Computed values

| Formula | Method | q_Bader(ads) [e] | Δφ on adsorption at 1.19 nm² per adsorbate [eV] | Highest harmonic vibrational frequency of the adsorbate [cm^-1] |
|---|---|---|---|---|
| CH2CCH/Ir(100) | rev-vdW-DF2 | -0.35 | -0.47 | 3102 |